Simulation summary

r2SCAN run on Ba2 Be2 Hf1 O6 [C2/m] finished: average volume per atom = 13.4 Å³ per atom
r2SCAN+rVV10 run on La1 N1 S1 Zn1 [Cmc2₁] finished: average volume per atom = 17.3 Å³ per atom